r²SCAN predicts that the (10-11) face of intermetallic Pt2Sn3 (R-3c) (t_film = 5.6 Å) has a mean distance to the nearest neighbour of 2.642 Å, a distance between the film's outermost nuclei of 3.056 Å and a shortest distance between two atoms of 2.614 Å.
PBEsol gives a (100)-oriented film of intermetallic WAgCu (t ≈ 11 Å, outermost Ag atoms replaced with Ru) a mean distance to the nearest neighbour of 2.542 Å, a height between the outermost atoms of 10.19 Å and a distance from a replaced site to the nearest atom of the rest of the film of 2.491 Å.
HSE06 gives the (0 1 0) face of Be2ZnTe3 (beryllium zinc telluride) (Cc) (t_film = 12.2 Å) a mean distance to the nearest neighbour of 2.444 Å, a distance between the film's outermost nuclei of 10.54 Å and a shortest distance between two atoms of 2.358 Å.
PBEsol gives the (11-20) face of Ti2RhNiSb2 (titanium rhodium nickel antimonide) (R3m) (t_film = 10.5 Å) a mean distance to the nearest neighbour of 2.499 Å, a distance between the film's outermost nuclei of 8.896 Å and a shortest distance between two atoms of 2.364 Å.
r²SCAN predicts that the (1 0 0) face of Y2NBi (P4/nmm) (t_film = 11.3 Å) has a mean distance to the nearest neighbour of 2.470 Å, a distance between the film's outermost nuclei of 9.386 Å and a shortest distance between two atoms of 2.138 Å.
r²SCAN predicts that the (1 0 0) face of intermetallic Cu4Zn4Al (I4/mmm) (t_film = 7.8 Å) has a mean distance to the nearest neighbour of 2.514 Å, a distance between the film's outermost nuclei of 6.520 Å and a shortest distance between two atoms of 2.423 Å.
r²SCAN predicts that the (10-10) face of Pt3B2 (platinum boride) (R-3c) (t_film = 5.1 Å) has a mean distance to the nearest neighbour of 2.041 Å, a distance between the film's outermost nuclei of 3.528 Å and a shortest distance between two atoms of 1.879 Å.
HSE06 predicts that the (010) surface of InGa2BAs4 (Cm) (3.9 Å film) has a mean distance to the nearest neighbour of 2.227 Å, a distance between the film's outermost nuclei of 3.171 Å and a shortest distance between two atoms of 1.978 Å.
PBEsol gives the (010) surface of PbSbO2I (P21/m) (10.6 Å film) a mean distance to the nearest neighbour of 2.314 Å, a distance between the film's outermost nuclei of 8.302 Å and a shortest distance between two atoms of 1.976 Å.
r²SCAN gives the (11-20) face of Ta2NbCN2 (P3m1) (t_film = 7.4 Å) a mean distance to the nearest neighbour of 2.125 Å, a distance between the film's outermost nuclei of 5.794 Å and a shortest distance between two atoms of 2.001 Å.
r²SCAN predicts that the (1 0 0) face of intermetallic SrZnGa2Sn (Imm2) (t_film = 8.9 Å) has a mean distance to the nearest neighbour of 2.780 Å, a distance between the film's outermost nuclei of 7.231 Å and a shortest distance between two atoms of 2.535 Å.
PBEsol gives a (100) film of CaMgPt2Al (about 10 Å thick, with Zn for the outermost Al) a mean distance to the nearest neighbour of 2.615 Å, a height between the outermost atoms of 8.516 Å and a distance from a replaced site to the nearest atom of the rest of the film of 2.489 Å.
r²SCAN gives the (0 0 1) face of MgNi4As2 (magnesium nickel arsenide) (P4_2/mnm) (t_film = 5.5 Å) a mean distance to the nearest neighbour of 2.342 Å, a distance between the film's outermost nuclei of 3.923 Å and a shortest distance between two atoms of 2.247 Å.
r²SCAN predicts that the (1 1 0) face of intermetallic La4PdAg3 (P4/mmm) (t_film = 7.9 Å) has a mean distance to the nearest neighbour of 3.132 Å, a distance between the film's outermost nuclei of 5.451 Å and a shortest distance between two atoms of 2.921 Å.
PBEsol predicts that the (1 1 0) face of intermetallic V5MnFe4 (P4/mmm) (t_film = 8.0 Å) has a mean distance to the nearest neighbour of 2.352 Å, a distance between the film's outermost nuclei of 6.149 Å and a shortest distance between two atoms of 2.232 Å.
PBEsol predicts that a (110) film of Yb2Si2O7 (about 11 Å thick, with S for the outermost O) has a mean distance to the nearest neighbour of 1.762 Å, a height between the outermost atoms of 10.67 Å and a distance from a replaced site to the nearest atom of the rest of the film of 2.141 Å.